{"compound": "aminated monoclinic HfO2(001) slab with 3.8 NH2 and 3.8 OH per nm², both in bridge sites", "system": "surface O atom (bonded to H and 2 Hf; donating an H bond to F; 0.4 Å below the adsorbate-free surface's top heavy atom) beside reacted MoF6 (split into F5Mo (on O) and F (on Hf)), adsorbate coverage of 0.95 per nm²", "method": "r2SCAN on r2SCAN+rVV10 geometries", "remark": "the surface is metastable, as it has a lower form; other products may be lower", "Bader charge of O (ground state) [e]": -1.33, "Bader charge of O (with the core hole, counting its charge) [e]": -0.99}
{"compound": "monoclinic zirconia", "system": "Cl-La pair (ClO–LaZr), q = 0, 3-fold coordinated O site, host O–Zr bond lengths 2.05–2.16 Å", "method": "r2SCAN", "Bader charge of O (mean over 3 atoms 2.3 Å from the defect's centre) [e]": -1.33, "Bader charge of O (one atom 2.7 Å from the defect's centre) [e]": -1.29, "Bader charge of Zr (one atom 2.8 Å from the defect's centre) [e]": 2.58, "Bader charge of Zr (one atom 2.9 Å from the defect's centre) [e]": 2.60, "Bader charge of O (one atom 3.0 Å from the defect's centre) [e]": -1.30, "Bader charge of O (mean over 4 atoms 3.5 Å from the defect's centre) [e]": -1.35}